First-principles data

1. Al6Si5 (R-3c), at 20 GPa: GGA-PBEsol volume 16 Å³/atom